Calculated properties

Compound, Space group, System, Functional, Remark, Result
Ti6NbV7S26, P-3, -, r2SCAN, -, ρ_calc 3.45 g/cc; decomposition energy (negative if stable) 47 meV atom⁻¹; cohesive energy (E_coh) 4.87 eV per atom
K6FeSi8, "P-1, triclinic", -, r2SCAN, -, E_form -0.04 eV per atom
CuGa3P2S2(001), "P-4m2, tetragonal", slab: large, the study of adsorption in HSE06+D4 (starting from r2SCAN's structures), -, CO adsorption energy (HSE06+D4) -0.61 eV
Tl3NbS4, "Fdd2, orthorhombic", -, "the study of doping limits (r2SCAN+rVV10, against HSE06's band edges)", -, "p-type pinning energy relative to the VBM 0.43 eV; CBM energy minus n-type Fermi-level pinning energy 0.81 eV; lower of the two doping limits, each measured into the gap from its band edge 0.43 eV"
ZnBeSnSiN4, I-4, -, HSE06, -, theoretical minimum vertical gap between the valence and conduction bands 3.53 eV; theoretical E_g (with SOC) 3.52 eV
ordered ZnBe2Se0.5S2.5, "Cm, monoclinic", -, r2SCAN+rVV10, -, volume per atom 16.3 Å³/atom
LaCo4B, P6/mmm, compare: mixture, PBEsol, -, PBEsol equilibrium volume 12.43 Å³/atom; PBEsol formation enthalpy ΔH_f at 0 K -0.219 eV per atom; maximum atomic moment m_max at the PBEsol level 1.59 μB
KMo2(PO4)3, "Pbcn, orthorhombic", -, r2SCAN+U, the magnetic order is undecided, highest magnetic moment on any atom 1.09 μB; saturation magnetization 0.00 T; energy of the lowest non-ferromagnetic order relative to the ferromagnetic state 0.0 meV per magnetic atom
Te2SO7, "Pmn2_1, orthorhombic", -, HSE06, -, theoretical minimum vertical gap between the valence and conduction bands 5.03 eV
BaBiTe2F, "P2_1/m, monoclinic", -, vdW-DF3-opt2, -, theoretical energy band gap 0.41 eV
HgIn2GeN4, "I-42m, tetragonal", -, r2SCAN, -, E_form 0.08 eV per atom
ThMnSi(001), "P4/nmm, tetragonal", -, r2SCAN, "on (001), nearest to Th", "E_FS(CH4 dissociation, adjacent fragments, r²SCAN) -0.47 eV"